Simulation summary

Q: What does rVV10 give for InGeCrF6 (P3) (-0.75% uniaxial strain along [11-20])?
A: The volume is 16.4 Å^3/atom.

Task: estimate the DFT (r2SCAN) result for ordered Cd0.5Zn0.5S0.5Se0.5 (P6_3mc).
Answer: calculated density 4.987 g/cm3, nearest-neighbor distance averaged over all atoms 2.416 angstrom, unit-cell edge length a 4.074 angstrom, lattice constant c 13.38 angstrom and Cd-site bond length averaged over the 4 nearest neighbours 2.555 angstrom